First-principles data

zirconium disulphide (No. 14) (biaxially strained by +1.2% in the (001) plane) was studied in GFN1-xTB (tight binding), where its reciprocal of the direction-averaged inverse hole effective mass equals 0.920 m₀, its E_strained − E_unstrained equals 1.904 meV atom⁻¹ and its avg. in-plane stress (+ = tension) equals 1.212 GPa.
Within GFN1-xTB (tight binding), SnGeSi6 (No. 111) (at a pressure of 1 GPa) (remark: without LO-TO splitting) is found to have a highest-frequency Γ mode without LO–TO splitting of 455 1/cm.
Within PBEsol, Ag3InGa2C3 (No. 189) is found to have a formation energy from the elements of 0.7 eV per atom.
Zr3TiO8 (No. 121) was studied in PBEsol, where its atomic volume equals 11 Å³ per atom.
SnSi6C7 (R3m) was studied in MACE-MPA-0 (machine-learned potential), where its formation energy from the elements equals -0.1 eV per atom.
SrNi2Ge2O7 (No. 63) was studied in PBE+U, where its maximum local spin moment equals 1.810 μ_B.
KPS3 (No. 12) was studied in rev-vdW-DF2 (remark: doubtful), where its conduction-band effective mass equals 1.70 m₀.
Within HSEsol, Ge2VBiS5 (No. 156) (at a pressure of 6 GPa) is found to have a net magnetic moment μ of 0.2 μB per atom.
Within r2SCAN, Ti2Ir3Pt3B2 (P4mm) is found to have an atomic volume of 14 Å³ per atom.
ferric antimonate (No. 22) (biaxially strained by +2.4% in the (100) plane) was studied in r2SCAN+rVV10, where its maximum local spin moment equals 3.848 μ_B.
Within PBEsol, Au3Ag3Bi2 (No. 25) is found to have an atomic volume of 20 Å³ per atom.
gamma-trisilicon tetranitride (No. 227) (biaxially strained by +0.8% in the (110) plane) was studied in r2SCAN (remark: doubtful), where its reciprocal of the direction-averaged inverse hole effective mass equals 0.748 m₀.